Simulation summary

formula, space group, theory, result
1T-GeI2, -, r2SCAN+rVV10 shifted to the HSE06 gap, ordinary index n_o at 589 nm (E ⊥ c) 3.20; refractive index for 589 nm light polarised parallel to the c-axis 2.97
Zn6RhMg12, "R-3, #148", r2SCAN, mean atomic volume 19 Å³/atom
Tl3AsCl6, "P21/c, #14", r2SCAN+rVV10, nearest-neighbour bond length d(As–Cl) 2.50 Å; nearest-neighbour bond length d(Tl–Cl) 3.06 Å
AuAg2Te3, "Immm, #71", r2SCAN, electron occupation of the 5p subshell per tellurium atom 4.5; mean energy of the filled tellurium 5p states measured from the Fermi level -3.04 eV